compound	symmetry	case	theory	result
bismuth(III) chloride	P-3	-	r²SCAN+rVV10	magnetization M 0.00 μB/atom
Ca$_2$Pt$_2$Si	C2/c	wavelength: 633, thickness: 10	PBEsol, from the optical spectrum	plasma frequency of the Drude term 3.66 eV